Calculated properties

Compound, Symmetry, Case, Theory, Result
CoNiAl2, P4/mmm, +1.5% shear strain between [100] and [001], MEAM (force field), energy relative to the unstrained cell 1.033 meV/atom; shear stress 1.861 GPa
ordered Hf0.5Zr0.5Mn2, P6_3mc, ferromagnetically ordered, DFT (PBEsol), volume 13.6 Å³/atom
ordered SrZr0.5Hf0.5O3, I4/m, -, DFT (PBE), volume 14.1 Å³/atom
rutile ZnF2, P42/mnm, "+1.6% uniaxial strain along [100], other dimensions held", DFT (PBEsol), mean electron mass 0.42 m_e